Calculated properties

At the r2SCAN+rVV10 on r2SCAN geometries level, cleavage along the (10-10) plane of aluminium oxide (R-3c) (corundum phase, O termination on both faces, interlayer spacing 1.15 Å at the cleavage plane) (remark: not checked against measurements) shows an unrelaxed work of separation (both surfaces combined) of 8.20 J/m2 and a maximum traction under rigid separation (estimated at the r2SCAN peak-traction opening) of 57.4 GPa.

According to r2SCAN meta-GGA, a W_{Si} center in 4H-silicon carbide (at the k site of Si, total magnetic moment 0 μ_B for q = +2 and 1 μ_B for q = +1) has a generalized coordinate change ΔQ, charge states +2/+1 of 0.66 amu^½ Å and a ΔR_max between charge states +2 and +1 of 0.05 Å.

According to PBE0-D3(BJ), the gas-phase reaction [Bi(OMe)3]2 → 2 Bi(OMe)3 (remark: not checked against measurements) has an enthalpy of dissociation at 298 K of 79.4 kJ mol⁻¹ and an entropy change of the reaction at 298 K and 1 bar of 185 J/(mol K).

At the B2GP-PLYP-D3(BJ)//ωB97X-D3(BJ) level, dissociative ionization of gaseous HSCH2CH2SH by electron impact to give CH2CH2SH + SH⁺ + 2 e⁻ (parent molecule: 1,2-ethanedithiol) (remark: not checked against measurements) shows a thermochemical threshold at 0 K of 13.32 eV.

According to LAK with a full core hole on r2SCAN geometries, an O atom (neighbours Zn at 1.91 Å (which has 4 O), Zn at 1.99 Å (5 O), In at 2.13 Å (5 O), Zn at 2.35 Å (5 O)) in amorphous 5:1:3 indium-gallium-zinc oxide (pristine, quenched model 2, 1 eV broadening, energies calibrated against the measured ZnO peak) (remark: such values missed their lab check; a learned potential made the glass) has an oxygen K-edge XAS onset (0.25 Mb cross-section threshold) of 531.37 eV, an O K-edge absorption centroid position in the 528–548 eV window of 538.24 eV and an O K-edge absorption peak energy (single peak) of 534.3 eV.

At the RPBE level, an isolated Mo adatom on strained W(110) (in-plane εxx = εyy = −1.5%) (remark: not checked against measurements) shows a lowest-barrier direction's hop activation energy of 0.763 eV.

At the ωB97M-V/SMD//B3LYP-D4 level, the aqueous cleavage of the Ge-Ge bond of GeH3-GeH3 (a cluster model of germanium) by water (direct reaction in pure water with 3 more waters included explicitly, no intermediate adduct) (remark: this method missed its lab check; rough, as its top isn't a saddle; ωB97M-V's barriers for Ge and SiGe are far above those from measured etch rates) shows a Δ‡G at 25 °C (greatest increase from the reactants or any preceding local minimum) of 165.8 kJ mol⁻¹ and a lg(k/s⁻¹) per bond from Eyring theory in pure H2O at 25 °C of -16.3.

According to ωB97X-D3(BJ), gaseous SiF3 (name: silicon trifluoride) has a Si–F distance (center to ligand) of 1.588 Å and a fluorine–silicon–fluorine angle of 108 °.